Calculations on the silicon nitride wet-etch step in which H2O cleaves the Si-N bond of the model cluster SiF3-N(SiH3)2 in aqueous solution (no further explicit waters, etchant at 1 mol/L, associative path) with ωB97M-V/SMD//B3LYP-D4 (remark: this method missed its lab check) yield an electronic energy of the product complex relative to the separated reactants of -39.0 kJ/mol.

Calculations on interstitial O near the SiO2/4H-SiC interfaces on both polar faces (model 3) (0.3 Å into the 4H-SiC from interface 1, the Si face, (0001), of 4H-SiC against SiO2, bonded to 2 Si at charge 0, bonded to 2 Si at charge -2) with HISS (remark: one site in one model; shallow levels aren't counted; the defect moves or rebonds away from this site; its depth differs with its charge) yield a stable charge with the Fermi level at the VBM of 4H-SiC of 0.00 e and a stable charge with the Fermi level at the CBM of 4H-SiC of -2 e.

Calculations on amorphous solid Ta54Ti36N10 (melt-quenched, atoms at rest) with PBEsol + Kubo-Greenwood (remark: the same calculation in r2SCAN missed its lab check on glasses; a learned potential made the glass) yield a residual resistivity of 139 μΩ cm.

With optB88-vdW on rev-vdW-DF2 geometries, we obtain for an ordered monolayer of the alcohol C18H38O (R-OH → RO* + ½ H2, R = octadecyl) on bare Ta(110) (remark: this kind of calculation missed its lab check) a packing density with the lowest energy per molecule (out of 3.72, 4.35 and 5.21) of 3.72 molecules/nm².

Calculations on Al on Zr's site next to N on O's site in monoclinic ZrO2 (space group P21/c) (charge +1, spin 1/2, on the O site with 3 Zr at a mean 2.09 Å, about C1 symmetry, nucleus: Al with 4 O at 1.79 to 2.08 Å and 1 N at 1.93 Å, part of the defect, 1.93 Å from the atom with the most spin) with PBEsol on HSE06 geometries (remark: this charge is never the stable one; the isotropic part lacks core polarization) yield an isotropic ²⁷Al hyperfine coupling a of -25.9 MHz and an axial ²⁷Al hyperfine coupling b (A∥ = a + 2b) of 0.79 MHz.

With PBEsol on r²SCAN geometries, we obtain for vacancy-mediated Cd diffusion in NbSi2 (space group P6222) (on Si's site, paired with a vacancy of Si) (remark: not checked against measurements; activation energies built on it missed their lab check) a migration barrier (along [001]) of 0.96 eV, a upper bound on the migration barrier (in all three dimensions) of 1.00 eV and a top of the highest hop in which the guest moves (above the lowest guest-vacancy pair) of 0.55 eV.

With transition-state theory with Eckart tunneling on PBE0-D3(BJ)//ωB97X-D3(BJ), we obtain for the homogeneous gas-phase protolytic reaction between TiF4 and CH3CH2OH producing Ti(CH3CH2O)F3 and HF (remark: the same calculation in ωB97M-V missed its lab check on rates) a log10 of the rate constant in cm³ molecule⁻¹ s⁻¹ (100 °C, high-pressure limit) of -16.2, a log10 of the rate constant in cm³ molecule⁻¹ s⁻¹ (200 °C, high-pressure limit) of -15.8, a log10 of the rate constant in cm³ molecule⁻¹ s⁻¹ (300 °C, high-pressure limit) of -15.5 and a log10 of the rate constant in cm³ molecule⁻¹ s⁻¹ (400 °C, high-pressure limit) of -15.3.

Calculations on the gas-phase metathesis of SiH(CH3)3 with SiH3N(CH3)2 yielding SiH(CH3)2(N(CH3)2) and SiH3CH3 with ωB97X-D3(BJ) yield a Si-N distance (new bond in the first product) of 1.73 Å, a Si-N Mayer bond order (new bond in the first product) of 1.09, a Hirshfeld charge on the Si in the first product of 0.39 e, a Si-C distance (new bond in the second product) of 1.87 Å, a Si-C Mayer bond order (new bond in the second product) of 1.10 and a Hirshfeld charge on the Si in the second product of 0.31 e.

With HSE06 ΔSCF on r²SCAN+rVV10 geometries, we obtain for an N atom (bonded to C and Mo; one of 2 alike) of intact adsorbed Mo(NtBu)2(NMe2)2 on hydroxylated monoclinic HfO2(-111), with 2.3 terminal OH and 2.3 bridging OH per nm² (coverage 0.57 per nm²) (remark: its lab check passed, but had no case like this) a core-level N 1s binding energy (from the vacuum level of the adsorbate-free surface, calibrated to one measured line) of 402.19 eV.

With GGA-PBEsol, we obtain for Mg-V co-doped wurtzite AlN with 8.33% Mg and 4.17% V on the cation sites (stress-free, one quasi-random Al42Mg4V2N48 cell, lowest unconstrained path found for polarization reversal in 48 formula units) (remark: not checked against measurements) a switching barrier of 81.7 meV per formula unit.

Calculations on RuCp2 adsorbed on bare ZrN(100) (coverage 0.73 per nm², intact) with rev-vdW-DF2 (remark: partly dissociated, with a bond stretched by over 18%) yield a shortest bond from adsorbate Ru to surface Zr of 2.81 Å.

With HSE, we obtain for a Re-on-Ga substitution (ReGa) in corundum-type Ga2O3 a zero phonon line (electron capture at charge +2) of 2.41 eV, a relaxation energy (electron capture at charge +2) of 1.06 eV, a mean phonon energy (electron capture at charge +2) of 83 meV, a lower bound on the Huang Rhys factor (electron capture at charge +2) of 12.7, a classical barrier to nonradiative capture (electron capture at charge +2) of 0.43 eV and an emission peak if radiative (electron capture at charge +2) of 1.35 eV.

With r²SCAN, we obtain for BP (F-43m) with O on 6.25% of the P sites (2.7×10²¹ cm⁻³) (periodic array of neutral dopants, at the undoped r2SCAN lattice, site symmetry 3m, no spin-orbit coupling) (remark: not checked against measurements) a shift on doping of the lowest level into which the conduction band edge splits (minority spin) of -0.134 eV, a spectral weight of the lowest level into which the conduction band edge splits (minority spin) of 59 %, a shift on doping of the second-lowest level into which the conduction band edge splits (minority spin) of 0.573 eV and a spectral weight of the second-lowest level into which the conduction band edge splits (minority spin) of 34 %.

Calculations on Na at an Ti site in a-Ti38B25N37 (mean over sites) with RPBE on r²SCAN geometries (remark: not checked against measurements; a learned potential made the glass) yield a substitution energy (against bulk Na and bulk Ti) of 2.52 eV.

Calculations on monoclinic (P21/c) Hf0.5Zr0.5O2 with Zn on 3.12% of the cation sites and compensating vacancies on 1.56% of the O sites (clamped to the polar phase's (111) plane at +2% biaxial strain, in its own lowest orientation, one quasi-random Zr16Hf15ZnO63 cell) with r²SCAN+rVV10 yield a volume per cation site of 33.58 Å³ and a mean in-plane stress (positive if tensile) of -1.6 GPa.

Calculations on an O atom (bonded to 2 In and 1 Zn at 1.89 to 2.08 Å) in amorphous mixed oxide of indium, gallium and zinc in the atomic proportions 2:1:3 (defect-free, quenched sample 6) with r²SCAN (remark: such values missed their lab check; a learned potential made the glass) yield a quadrupole coupling C_Q of ¹⁷O of 4.78 MHz and a field-gradient asymmetry η of 0.57.